Cu2TeI (space group R3m) by rev-vdW-DF2 -> formation energy -0.06 eV/atom
MoN (molybdenum mononitride) (space group #194) by r2SCAN meta-GGA -> formation energy -0.50 eV/atom; vs measured: MoN (phase not stated): formation enthalpy = -70 kJ/mol
Ni3Cd2Al2 (space group #139) by r2SCAN meta-GGA -> formation energy -0.38 eV/atom
BiMg3Al5Te9 (space group #1) by r2SCAN meta-GGA -> formation energy -0.64 eV/atom
GeSi2O6 (space group #5) by r2SCAN meta-GGA -> formation energy -2.60 eV/atom
Ti2SiC (space group P63/mmc) by r2SCAN meta-GGA -> formation energy -0.86 eV/atom
Ba7Ca(O2)8 (space group #121) by r2SCAN meta-GGA -> formation energy -2.07 eV/atom
Sr5MgP2F (space group #140) by r2SCAN meta-GGA -> formation energy -1.39 eV/atom
BaLa2Sb2 (space group P4/mbm) by r2SCAN meta-GGA -> formation energy -1.17 eV/atom
CePt8 (space group #139) by r2SCAN meta-GGA -> formation energy -0.44 eV/atom
Hf3Nb2VGe3 (space group #193), no spin by r2SCAN meta-GGA -> formation energy -0.42 eV/atom
In2(CN2)3 (space group #167) by HSE06 hybrid DFT -> formation energy 0.07 eV/atom
Ir2Zn (space group #164) by r²SCAN+rVV10 -> formation energy -0.08 eV/atom
CaSc4Al6O16 (space group #12) by r2SCAN meta-GGA -> formation energy -3.48 eV/atom
PdThSe2 (space group P21/c) by r2SCAN meta-GGA -> formation energy -1.51 eV/atom
Y12Bi3PdSe8 (space group #12) by r²SCAN+rVV10 -> formation energy -1.72 eV/atom